According to hybrid DFT (HSE06), Au on Si's site in 3C-SiC [F-43m] (3C polytype, charge +2, spin 1/2, about C3v symmetry, nucleus: Au with 4 C at 2.09 to 2.10 Å, part of the defect, 2.1 Å from the atom with the most spin) (remark: transition-metal guests' couplings missed their lab check; the orbital term is left out, and may be large) has a principal component of the ¹⁹⁷Au HFC tensor with the smallest absolute value of -26.6 MHz, an intermediate-magnitude principal value of the ¹⁹⁷Au hyperfine tensor of -98.6 MHz, an A(¹⁹⁷Au) principal value (largest in magnitude) of -98.6 MHz and a ¹⁹⁷Au isotropic hyperfine constant, core-polarization contribution of -12.6 MHz.